otherwise hydrogen-covered silicon (110) face, band of the scissor of PH2 bonded to Si (one mode per cell) at the reacting site after the step PH3(g) → PH2* + H* (at two bonded surface atoms (bare Si and bare Si)), A<sub>cell</sub> = 1.3 nm² by DFT (PBEsol) (remark: not checked against measurements; the product may have lower forms) => per-cell infrared absorption intensity for light polarized normal to the surface 1.1 km/mol
amorphous SiO<sub>2</sub> with a surface OH density of 4.1 nm⁻², band of the antisymmetric Si-O stretch of O bonded to two Si (mixed with the rock of CH3 bonded to N; one mode per cell) at the reacting site after the step O-H* + SiMe3(NMe2) → O-SiMe2(NMe2)* + CH4, A<sub>cell</sub> = 1.5 nm² by rev-vdW-DF2 (remark: not checked against measurements; one small patch, and a learned potential made the glass; the product may have lower forms) => per-cell infrared absorption intensity for light polarized normal to the surface 240 km/mol
(0001)-oriented β-Si<sub>3</sub>N<sub>4</sub> with 6.0 NH<sub>2</sub> and 6.0 NH surface species per nm², band of the bend of CH bonded to two C and Hf (mixed with the C-C stretch of CH bonded to two C and Hf; the 3rd highest in wavenumber of 5 such; 2 modes per cell) at the reacting site after the step N-H* + HfCp(NMe2)3 → N-Hf(C5H5)(NMe2)2* + HNMe2, A<sub>cell</sub> = 1.5 nm² by DFT (PBEsol) (remark: not checked against measurements; the product may have lower forms; rough, from few k-points) => in-plane infrared intensity I<sub>x</sub> + I<sub>y</sub> per cell 43 km/mol